* bare NiSi(010), in the setting Pnma, whose b is the shortest axis, surface Ni atom (bonded to H and 4 Si, and to Si of the adsorbate; 0.2 Å above the adsorbate-free surface's top heavy atom; one of 2 alike) beside intact adsorbed trisilylamine, coverage 0.89 per nm²: RPBE ΔSCF on r2SCAN+rVV10 geometries (remark: its lab check passed, but had no case like this; the thin slab distorts; the surface is metastable, as it has a lower form; partly dissociated, with a bond stretched by over 18%; at best metastable, as a reacted form is lower) ΔE_B(Ni 2p3/2) relative to the substrate line 0.01 eV
* elementary step BHOC(CH3)(CHC(CH3)(O))(ads) → acac(ads) + BH(ads) on the Ir(211) surface, acac: acetylacetonate: rev-vdW-DF2 (remark: not checked against measurements) surface reaction energy ΔE, each adsorbate in its own cell -0.40 eV
* amorphous Al2O3 with 7.2 OH per nm², reaction OH* + AcOH → OAc* + H2O (AcOH = acetic acid), 1.11 nm² cell, gas at 10 Pa: transition-state theory on rev-vdW-DF2//r2SCAN+rVV10 (remark: this method missed its lab check on sticking probabilities; includes a surface proton's move; one patch of a glass that a learned potential made; the slab has a lower form; with estimated vibrations) Arrhenius activation energy at 250 °C, relative to the adsorbed state 0.58 eV, log10 k_fwd (k_fwd in s⁻¹, adsorbed reactant) at 250 °C 7.9
* gaseous NbO(NH2)3, name: triamidooxoniobium: B2GP-PLYP-D3(BJ)//ωB97X-D3(BJ) (remark: not checked against measurements) VDE (anion) 0.85 eV
* α-quartz silicon dioxide, substitutional iron impurity at the silicon site, charge +1, spin 3/2, about C2 symmetry, nucleus: O with 2 Si at 1.60 to 1.63 Å, 4.22 Å from the atom with the most spin, mean of 2 alike, the lower in isotropic coupling's size of 2 such: r2SCAN on HSE06 geometries e²qQ/h for ¹⁷O -5.02 MHz, local spin population from Voronoi analysis 0.006 electrons
* a free-standing (110) film of 9 cation layers cut from cubic (fluorite, Fm-3m) CeO2, bare: r2SCAN+rVV10 (remark: not checked against measurements) average bond distance in metal layer 1 counting inward from the surface (mean of top and bottom) 2.274 Å, average bond distance in metal layer 2 counting inward from the surface (mean of top and bottom) 2.351 Å, average bond distance in metal layer 3 counting inward from the surface (mean of top and bottom) 2.348 Å, average bond distance in metal layer 4 counting inward from the surface (mean of top and bottom) 2.351 Å, average bond distance in metal layer 5 counting inward from the surface (mean of top and bottom) 2.349 Å
* Al(Me-amd)I2(ads) → AlI2(ads) + Me-amd(ads) on IrAl(110) (Al/Ir-terminated), Me-amd: N,N'-dimethylacetamidinate: harmonic transition-state theory on r2SCAN+rVV10//rev-vdW-DF2 (remark: the same calculation in rev-vdW-DF2 missed its lab check on barriers; an adsorbate has partly split) log10 k_fwd (s⁻¹) at 200 °C 9.3, log10 k_fwd (s⁻¹) at 300 °C 10.0, log10 k_fwd (s⁻¹) at 400 °C 10.4
* NH2/NH-terminated amorphous Si3N4 (4.3 NH2/nm², 4.3 NH/nm²), (cyclopentadienyl)tris(dimethylamido)hafnium adsorbed on a full inhibitor layer of 1,2,4-triazole (bound by triazole + NH2* → C2H2N3* + NH3; 3.4 per nm²), 1.16 nm² cell: rev-vdW-DF2//r2SCAN+rVV10 (remark: not checked against measurements; one patch of a glass that a learned potential made; the slab has a lower form) molecular adsorption energy, E(surface + molecule) − E(surface) − E(molecule) -0.74 eV
* Ti on the Al site at the coincidence interface between NiAl(110) and O-terminated α-quartz SiO2(0001), one solute atom per 1.74 nm², matched at 15:8 surface cells, rotated by 30°, SiO2 strained by 2.9% and 0.8%: RPBE (remark: not checked against measurements; an idealized interface, with no sites tried inside the SiO2; the partner has distorted) minimum segregation energy over all sites, relative to a substitutional site in bulk NiAl (negative if bound) -0.89 eV
* InGaZnO4 in a low-density amorphous state at 5.24 g/cm³, O atom (bonded to 1 Ga and 2 Zn; 2.71 Å from the defect) at interstitial H (charge -1; as H on metal; nearest metals In at 1.8 Å, Zn at 2.0 Å, Zn at 2.4 Å, Zn at 2.5 Å and In at 3.2 Å): DFT (r2SCAN) (remark: not checked against measurements; a learned potential made the glass; usually not the lowest form at this charge; without the cell's charged background, about 0.2 eV higher per unit of positive charge; with the core hole its sign may differ) initial-state chemical shift of the O 1s binding energy from its mean in the defect-free film -0.13 eV, O 1s binding energy shift without final-state effects, relative to the same atom in the absence of the defect -0.11 eV
* amorphous In-Ga-Zn oxide (In:Ga:Zn = 2:1:1), O atom (bonded to 3 In and 1 Zn; 3.88 Å from the defect) at an O vacancy (charge +2; the missing O was bonded to 2 In and 2 Zn; nearest metals Zn at 2.2 Å, Zn at 2.4 Å, In at 2.5 Å, In at 2.7 Å and Ga at 2.9 Å): DFT (r2SCAN) (remark: not checked against measurements; a learned potential made the glass; includes a lasting rearrangement of the glass; without the cell's charged background, about 0.2 eV higher per unit of positive charge; with the core hole its sign may differ) initial-state chemical shift of the O 1s binding energy from its mean in the defect-free film -0.01 eV, O 1s binding energy shift without final-state effects, relative to the same atom in the absence of the defect 0.18 eV
* AlN(10-10) with coadsorbed NH2 and H, one on each first-layer Al and N atom, respectively, Hf atom (in H4HfN2; bonded to 2 N, and to 3 N of the surface) of the adsorbed product of the step N-H* + N-Hf(NH2)3* → (N)2Hf(NH2)2* + NH3 (earlier: HfCl4 binds at N-H and loses Cl as HCl, then NH3 replaces the grafted group's Cl with NH2, releasing HCl (three times)), coverage 1.08 per nm²: HSE06 ΔSCF on r2SCAN+rVV10 geometries (remark: its lab check passed, but had no case like this; its calibration, in a metal, may not carry over; the product may have lower forms; less sure for a transition metal in a compound) Hf 4f7/2 XPS binding energy referred to the vacuum level of the surface before adsorption and calibrated to a single measured peak 20.05 eV
* clean tungsten (110) surface, reaction MoCl5 → MoCl5* (between the inhibitors) at a full inhibitor layer of butylamine (bound by BuNH2 → C4H10N* + ½ H2; 6.1 per nm²), less one molecule per cell,, 1.48 nm² cell: r2SCAN+rVV10 (remark: not checked against measurements; the top may be a constrained point on the way into the layer) transition-state energy relative to the separated reactants -1.22 eV
* one Pd atom on free-standing monolayer 1H-MoS2 with O in place of both S atoms of one column, where it lands, in a periodic sheet of 81 atoms: r2SCAN+rVV10 HOMO energy relative to the vacuum level on the atom's side -5.68 eV, energy of the lowest unoccupied state referenced to the atom-side vacuum level -4.28 eV
* vacuum-separated HfO2 (001) slab containing 6 cation planes and constructed from the non-centrosymmetric orthorhombic structure (space group Pca2_1), polar axis c, 1×2 cell, with 2 × (OH⁻ added on the positive face and H⁺ added on the negative face), doped with 1 Ca for Hf and 1 O vacancy per 52 Å² cell, dopants in the outermost cation layer at the polarization's positive face: LDA on r2SCAN+rVV10 geometries (remark: not checked against measurements) solution energy (taking up rock-salt CaO and giving off monoclinic HfO2) -0.534 eV per Ca
* initially bare Al(111), after adsorbing 4.8 H per nm², reaction 1/2 H2(g) → H(surface), 0.83 nm² cell: r2SCAN+rVV10 (remark: this method missed its lab check; a rebuilt layer, which a real surface needn't reach) avg. reaction energy, zero to current coverage 0.16 eV, mean ΔE_rxn from 3.6 nm⁻² up to this coverage -0.05 eV
* gallium(III) nitride, substitutional antimony impurity at the gallium site, in its lowest form at each charge: hybrid DFT (HSE06) (remark: not checked against measurements) P_min (q = +2, E_F at VBM), lowest principal value of the elastic dipole tensor P_ij (P > 0 for expansion) 5.5 eV, median eigenvalue of P_ij for q = +2 and E_F = E_v (positive = lattice expansion) 11.2 eV, largest principal value of the elastic dipole tensor in charge state +2 with the Fermi level at the VBM (positive for lattice expansion) 11.2 eV
* the reaction CH3N(CH2)CH2CH2N(CH3)CH3* → CH3N(CH2)CH2CHN(CH3)CH3* + H* on Co/Si-terminated CoSi(100): rev-vdW-DF2 C-H separation at the saddle point for the dissociating bond 1.67 Å, imaginary frequency of the transition state (magnitude, rigid slab) 693 cm⁻¹, q_Bader(ads) at the TS -0.42 e, change in forward activation energy on including zero-point energy -0.22 eV
* CH3CHCHC* → CH2CHCHC* + H* on C49 TiSi2(021) (Si-terminated, a < c < b setting): rev-vdW-DF2 (remark: this method missed its lab check) energy barrier for the surface reaction from the adsorbed initial state 1.46 eV
* a 2-atom Ir cluster on monolayer 1T-HfS2, lowest form found, including any reaction with the surface: HSE06+D3(BJ)//r2SCAN+rVV10 (remark: the same calculation in r2SCAN+rVV10 missed its lab check; it reacts with the surface, and a lower structure may well be missing) E_b = [n E_adatom/slab − E_cluster/slab − (n − 1) E_slab]/n 1.13 eV, binding energy per atom relative to free atoms (positive = bound) 5.87 eV
* clean ruthenium (0001) surface, reaction MoO2Cl2 → MoOCl* + O* + Cl* (in which further bonds part too), 1.01 nm² cell, gas at 10 Pa: transition-state theory on optB88-vdW//r2SCAN+rVV10 (remark: r2SCAN+rVV10 missed its lab check on sticking probabilities; a higher saddle may lie on the way; the adsorbed molecule has a nearly broken bond; the saddle may be that of another motion; with estimated vibrations) log10 k_fwd (k_fwd in s⁻¹, adsorbed reactant) at 250 °C 7.9
* bare TiN(100) surface, reaction Hf(NMe2)4 → C8H23HfN4* + H* (by C-H scission, on the surface's metal atoms; Hf(NMe2)4 = tetrakis(dimethylamido)hafnium) at a full inhibitor layer of 3-hexyne (bound by hexyne → C6H9* + ½ H2; 2.8 per nm²), 1.78 nm² cell, gas at 10 Pa: transition-state theory on r2SCAN+rVV10 (remark: not checked against measurements; a product has no bond to the surface, and might desorb; assumes that the H is carried off; from a constrained structure, not a true saddle; its electronic state is in doubt; with estimated vibrations) log10 of the site-normalized net reaction rate in s⁻¹ at 150 °C, with competing channels neglected -18.9, log10 of the site-normalized net reaction rate in s⁻¹ at 250 °C, with competing channels neglected -16.8, log10 of the site-normalized net reaction rate in s⁻¹ at 350 °C, with competing channels neglected -15.3
* monoclinic hafnium dioxide (P21/c, monoclinic), substitutional arsenic impurity at the oxygen site, on the O site with 4 Hf neighbours at a mean 2.20 Å, net spin 0 μB at charge +3 and 1 μB at charge +2, in a metastable form at charge +2: HISS (remark: it has rearranged away from the named sites; one charge is never the lowest (negative U); such barriers missed their lab check, and real ones can be far lower) Marcus-theory energy barrier to electron capture, initial charge +3 0.01 eV
* anatase TiO2 co-doped with 1 La and 1 V on Ti sites per 8 formula units, lowest arrangement found, stress-free, space group Cm, the ideal anatase cell's axes a ≤ b: DFT-LDA (remark: not checked against measurements; functionals give different space groups; includes local shifts around the defects) mean Ti polar displacement along the a axis 0.053 Å, average b-axis polar displacement of titanium atoms 0.000 Å, average polar displacement of Ti along c 0.030 Å
* the gas-phase dissociative electron attachment e⁻ + TaO2F → TaO2⁻ + F: r2SCAN-D4//ωB97X-D3(BJ) (remark: not checked against measurements) 0 K thermochemical limit for the reaction 4.06 eV
* copper (Fm-3m, cubic), step along [001] on the (110) surface, unreconstructed, one layer high: r2SCAN+rVV10 on rescaled PBEsol geometries (remark: this method missed its lab check; not converged with the slab's thickness or the k-mesh; sensitive to numerical error, as the lowest step costs so little) step energy ratio β/β_[1-10] (per unit length) 7.50
* amorphous In2O3 (a-In2O3), O atom (bonded to 3 In; 3.15 Å from the defect) at an O vacancy holding two H (charge +2; as one H on metal and a hydroxyl; the missing O was bonded to 4 In; nearest metals In at 2.0 Å, In at 2.3 Å, In at 2.4 Å, In at 3.0 Å and In at 3.7 Å): LAK on r2SCAN geometries (remark: such values missed their lab check; a learned potential made the glass) C_Q(¹⁷O) 3.99 MHz
* zinc-blende InP (F-43m), interstitial Li, charge +1, no free-carrier scattering, 1e20 defects/cm³: r2SCAN + T-matrix and Boltzmann transport (remark: this method missed its lab check on dopants that give free carriers; the defect's scattering is probably a little low) average inverse relaxation time for phonon-defect scattering at 0.5 THz (force-constant change ΔK only) 0.011 ns⁻¹, average inverse relaxation time for phonon-defect scattering at 1 THz (force-constant change ΔK only) 0.32 ns⁻¹, average inverse relaxation time for phonon-defect scattering at 1.5 THz (force-constant change ΔK only) 4.1 ns⁻¹, average inverse relaxation time for phonon-defect scattering at 2 THz (force-constant change ΔK only) 31 ns⁻¹, average inverse relaxation time for phonon-defect scattering at 3 THz (force-constant change ΔK only) 42 ns⁻¹
* substrate-free ZrO2 film 4 cation layers thick, cut parallel to the (101) plane of the tetragonal P42/nmc crystal, indexed on a 3.6 × 3.6 × 5.2 Å cell, bare: r2SCAN+rVV10 (remark: not checked against measurements; the k-mesh can miss a band edge) ionization energy averaged over both surfaces 7.15 eV, EA (average of both surfaces) 2.92 eV, computed band gap (counting any surface states) 4.23 eV
* C adatom on freestanding monolayer 1T-PtSe2: hybrid DFT (HSE06) (remark: the same atoms are lower as another defect; such values missed their lab check) E(+1/0) - E_VBM 0.57 eV, donor ionization energy (+1/0) 1.41 eV, Fermi-level position of the +1/0 charge-state transition, with the vacuum level as zero -5.57 eV, acceptor ionization energy (0/−1) 1.65 eV, E_CBM - E(0/−1) 0.33 eV, Fermi-level position of the 0/-1 charge-state transition, with the vacuum level as zero -4.48 eV
* magnesium at the coincidence-lattice interface of copper (111) with the oxygen-terminated (0001) face of α-quartz SiO2, most stable interstitial site, one solute atom per 0.66 nm², matched at 4:1 surface cells, rotated by 0°, SiO2 strained by 2.8% and 2.8%: DFT (r2SCAN) (remark: not checked against measurements; an idealized interface, with no sites tried inside the SiO2) energy of the segregated solute minus that of the solute on a substitutional site in bulk Cu -2.03 eV
* an isolated pair of neutral Zr and Tc atoms, lowest electronic state found, spin-unrestricted: scalar-relativistic r2SCAN ⟨S²⟩ value at R = 1.3 Å 0.75, ⟨S²⟩ value at R = 1.4 Å 0.75, ⟨S²⟩ value at R = 1.5 Å 0.75, ⟨S²⟩ value at R = 1.6 Å 0.75, ⟨S²⟩ value at R = 1.8 Å 0.75, ⟨S²⟩ value at R = 2 Å 1.09